Task: estimate the r2SCAN+rVV10 shifted to the HSE06 gap result for C17H16N2S (P-1).
Answer: 589 nm refractive index 3.17 and double refraction for 589 nm light 4.301

Task: estimate the r2SCAN result for the 189Os Mössbauer spectrum of BaOsO5 (Imm2).
Answer: Os Mössbauer quadrupole coupling constant e²qQ 39.78 mm/s, EFG V_zz (Os) 55.9 ×10²¹ V/m² and asymmetry parameter η of the Os EFG tensor 0.05

Q: What does r2SCAN + spin-orbit coupling give for NbVPd4 (C2/m)?
A: The magnetocrystalline anisotropy coefficient is 0.18 MJ/m³ and the MCA energy is 0.10 meV per magnetic atom.

Task: estimate the r2SCAN with HSE06 band edges result for Ba_i in Ba4Zr3O10 (I4/mmm) (in the growth that favours it most) (remark: further charges may be stable).
Answer: formation energy (E_F = E_g/2) 0.60 eV

Task: estimate the r2SCAN result for MnPt6In (Fm-3m).
Answer: EFG V_zz (Pt) -7.29 ×10²¹ V/m² and asymmetry parameter η of the Pt EFG tensor 0.24

Q: What does r2SCAN give for Mg5Ir2Cu (Pbam)?
A: The EFG V_zz (Ir) is -1.35 ×10²¹ V/m², the asymmetry parameter η of the Ir EFG tensor is 0.80, the Ir quadrupolar coupling constant C_Q (absolute value) is 26.6 MHz and the position of the highest-frequency peak in the iridium NQR spectrum is 14.7 MHz.

Task: estimate the r2SCAN+rVV10 result for MgCd4Se5 (I-4).
Answer: one-dimensional r.m.s. amplitude of vibration of magnesium atoms at 0 K 0.061 Å, one-dimensional r.m.s. amplitude of vibration of cadmium atoms at 0 K 0.048 Å and one-dimensional r.m.s. amplitude of vibration of selenium atoms at 0 K 0.046 Å

Q: What does r2SCAN give for WMnCoIr (Pmmm)?
A: The EFG V_zz (Co) is -0.74 ×10²¹ V/m², the Co quadrupolar coupling constant C_Q (absolute value) is 7.53 MHz, the position of the highest-frequency peak in the cobalt NQR spectrum is 1.61 MHz, the EFG V_zz (Ir) is 8.16 ×10²¹ V/m² and the asymmetry parameter η of the Ir EFG tensor is 0.72.